DFT results

formula & theory & remark & result \\
\hline
R-3m RbTmS2(0001) on Pm-3m BaSnO3(100), fit 2 & r2SCAN+rVV10 & - & ideal work of separation 0.611 J/m²; shortest nearest-neighbor distance across the interface 2.91 Å; dipole potential step across the interface -2.59 eV \\
anti-K2NiF4-type Ca4P2O(001) grown on cubic YNiBi(110), fit 2 & r2SCAN+rVV10 & - & ideal work of separation 1.00 J/m²; shortest nearest-neighbor distance across the interface 2.85 Å; dipole potential step across the interface -0.878 eV \\
face-centered cubic Rh(111) grown on trirutile MgSb2O6(101) & r2SCAN+rVV10 & this method failed a lab check: work of separation & ideal work of separation 1.28 J/m² \\
tetragonal BAsO4(100) grown on tetragonal BaHI(001) & r2SCAN+rVV10 & - & ideal work of separation 0.131 J/m²; shortest nearest-neighbor distance across the interface 3.05 Å; dipole potential step across the interface -0.124 eV \\
orthorhombic Pb3O4(100) grown on cubic SrF2(111), fit 2 & r2SCAN+rVV10 & - & ideal work of separation 0.447 J/m²; shortest nearest-neighbor distance across the interface 2.34 Å; dipole potential step across the interface 0.380 eV \\
P4/mmm TiAl(001) on Fm-3m Cu(100), fit 2 & r2SCAN+rVV10 & - & ideal work of separation 3.93 J/m²; shortest nearest-neighbor distance across the interface 2.49 Å; contact potential Vc 0.0769 eV \\
pyrochlore La2Sn2O7(100) grown on tetragonal Ba4As2O(001) & r2SCAN+rVV10 & - & ideal work of separation 1.98 J/m²; shortest nearest-neighbor distance across the interface 2.40 Å \\
hexagonal BN(0001) grown on cubic GeTe(100) & r2SCAN+rVV10 & - & ideal work of separation 0.344 J/m²; shortest nearest-neighbor distance across the interface 3.60 Å; dipole potential step across the interface -0.291 eV \\
tetragonal NbTe4(100) grown on hexagonal Mg(10-10) & r2SCAN+rVV10 & - & ideal work of separation 1.24 J/m²; shortest nearest-neighbor distance across the interface 2.79 Å; contact potential Vc 1.22 eV \\
tetragonal Ba2ZnN2(001) grown on cubic BaSnO3(100), fit 2 & r2SCAN+rVV10 & - & ideal work of separation 2.75 J/m²; shortest nearest-neighbor distance across the interface 2.11 Å; dipole potential step across the interface -2.75 eV \\
rhombohedral GeSb2Te4(0001) grown on cubic BN(110) & r2SCAN+rVV10 & - & ideal work of separation 0.357 J/m²; shortest nearest-neighbor distance across the interface 3.36 Å; dipole potential step across the interface -0.172 eV \\
hexagonal Pt2Ge(10-10) grown on tetragonal MoSi2(001) & r2SCAN+rVV10 & - & ideal work of separation 3.77 J/m²; shortest nearest-neighbor distance across the interface 2.24 Å; contact potential Vc 0.669 eV \\